{"formula": "BeZnS2", "sg": "P3m1", "case": "-2% uniaxial strain parallel to [0001]", "xc": "DFT-PBEsol", "bulk modulus [GPa]": 90}
{"formula": "HgZnSe2", "sg": "P3m1", "xc": "Stillinger-Weber (force field)", "remark": "without LO-TO splitting", "top optical phonon [cm⁻¹]": 317}
{"formula": "L12 LaPd3", "xc": "DFT (r2SCAN)", "resistivity at 300 K [μΩ cm]": 7.5}
{"formula": "Ca2ZnP2", "sg": "I4/mmm", "xc": "DFT (r2SCAN)", "density [g/cm³]": 2.654, "mean distance to the nearest neighbour [Å]": 2.467, "lattice constant a [Å]": 4.161, "lattice constant c [Å]": 15.00, "mean distance from the P site to its first shell of neighbours [Å]": 2.185}